Calculated properties

Crystal & Space group & Method & Remark & Energy of mixing ΔE$_{mix}$ (reference states: Ti$_{2}$Au$_{3}$ and Ti$_{2}$Ag$_{3}$, both in space group I4/mmm) [meV atom⁻¹] \\
\hline
Ag$_{5}$AuTi$_{4}$ & #38 & N12 & doubtful: it includes the strain energy of another functional's geometry & -7.413 \\